{"compound": "Ru(EtCp)2 adsorbed on bare Ta(110)", "system": "associative (non-dissociative) adsorption at 0.81 nm⁻²", "method": "vdW-DF2", "remark": "partly dissociated, with a bond stretched by over 18%; at best metastable, as a reacted form is lower in r2SCAN+rVV10", "shortest bond from adsorbate Ru to surface Ta [Å]": 2.49}